Computed values

Calculations on TiVO3 (R3c) with r2SCAN (remark: not the ground state) yield a net magnetization of 0.59 μB/atom.